Simulation summary

Q: What does DFT (PBE) give for the (11-20) surface of K2Ge2CS in P3m1 (7.0 Å thick film)?
A: The mean distance to the nearest neighbour is 2.436 Å, the distance between the film's outermost nuclei is 8.628 Å and the shortest distance between two atoms is 1.907 Å.

Task: estimate the EAM (force field) result for Au6Cu in R-3m.
Answer: lowest optical phonon at the zone centre (negative if imaginary) 19.90 cm⁻¹

Q: What does DFT (PBE) give for a substitutional bismuth impurity at the arsenic site (site 2 of 3) in ordered GaP0.4As0.6 in R3m (1 of 12 replaced) (remark: doubtful: it includes the strain energy of another functional's geometry)?
A: The substitution energy is 1.3 eV.

Task: estimate the DFT (LDA) result for a neutral Se vacancy in a sheet of WSSe (under -1% of biaxial strain in its plane, 36-atom cell, from the pure elements) (remark: doubtful: it includes the strain energy of another functional's geometry).
Answer: formation energy 2.8 eV

Q: What does PW91 give for the (010) surface of Ge2Sb2Te5 in Cm (12.0 Å thick film)?
A: The theoretical band gap is 0.4 eV.
In experiments on bulk Ge2Sb2Te5 (amorphous), the optical gap is 0.7 eV (approximate).

Q: What does WC give for Al substituting for Si (site 2 of 2) in Ge3Si3N8 in C2 (1 in 6) (remark: doubtful: it includes the strain energy of another functional's geometry)?
A: The substitution energy is 0.7 eV.

Task: estimate the PET-MAD-S 1.6+D3(BJ) (machine-learned potential) result for a neutral vacancy on the selenium sublattice in MoSSe in P-6m2 (24-atom cell, chemical potentials of the pure elements).
Answer: formation energy 2.8 eV

Task: estimate the HSE06@PBE result for In5AlP4As2 in P3m1.
Answer: theoretical widest gap near the Fermi level 1.114 eV and theoretical gap between filled and empty levels 1.114 eV

Task: estimate the HSE06@PBE result for ε-GaTe in P-6m2.
Answer: theoretical band gap 1.0 eV
In experiments on GaTe (C2/m), the band gap is 1.69 eV (298 K).

Task: estimate the SevenNet-0 (machine-learned potential) result for a neutral antimony antisite on the tellurium site (6-fold site) in GeSb2Se2Te2 in R3m (28-atom cell, chemical potentials of the pure elements) (remark: doubtful: it includes the strain energy of another functional's geometry).
Answer: formation energy -0.5 eV

Q: What does DFT (r2SCAN) give for CdPb3S2Se2 in I4/mmm?
A: The formation energy is -0.6 eV per atom.

Task: estimate the DFT (PBE) result for the (100) surface of Sn in Imma (5.8 Å film) (remark: doubtful: the k-mesh, or the interpolation on it, may be too coarse).
Answer: density of states within about 0.2 eV of the Fermi level 0.689 states/eV per atom

Q: What does DFT (r2SCAN) give for a neutral Ge-on-Si antisite in Ti3Co3GeSi2 in P31m (27-atom cell)?
A: The density of states within about 0.4 eV of the Fermi level is 0.654 states/eV per atom.

Task: estimate the DFT (PBE) result for CoNi2Ge6 in Immm.
Answer: volume 16 Å³ per atom

Task: estimate the mBJ result for ordered Mg0.75Zn0.25S in Cmmm.
Answer: theoretical band gap 2.7 eV

Task: estimate the DFT (r2SCAN) result for a neutral S vacancy in RbInS2 in I4/mcm (32-atom cell).
Answer: mean outward shift of the defect site's first shell of neighbours -0.196 Å and largest shift of a host atom 0.239 Å

Q: What does DFT (PBEsol) give for PbTiBr6 in R3?
A: The theoretical band gap is 1.4 eV.

Task: estimate the DFT (PBE) result for I substituting for Te in NiAs-type ZrTe in P63/mmc (1 in 18).
Answer: density of states within about 0.4 eV of the Fermi level 0.481 states/eV per atom

Task: estimate the SCAN result for a neutral vacancy on the germanium sublattice in ordered Ge0.1Si0.9 in I-4m2 (Ge-rich case, periodic cell with 50 atoms) (remark: doubtful: it includes the strain energy of another functional's geometry).
Answer: formation energy 4.0 eV

Q: What does DFT (r2SCAN) give for the (11-20) surface of NaBiS2 in R-3m (4.1 Å film)?
A: The surface energy is 0.3 J/m².

Q: What does DFT (PBEsol) give for a neutral Nb-on-Hf antisite in TiHfNbC3 in P3m1 (24-atom cell)?
A: The density of states within about 0.4 eV of the Fermi level is 0.277 states/eV per atom.

Q: What does DFT (PBE) give for a (100) surface slab of ordered RuGe0.5Si0.5 (~10 Å thick)?
A: The theoretical band gap is 0.0 eV.

Task: estimate the PBE+D3(BJ) result for a nanosheet of ordered InSe0.5S0.5 in R3m (4-layer-thick film).
Answer: cleavage energy 0.3 J/m²

Q: What does DFT (PBE) give for a substitutional lead impurity at the aluminum site (next to 6 Al and 6 Ti) in TiAl2 in I41/amd (1 of 16 replaced)?
A: The substitution energy is 1.7 eV.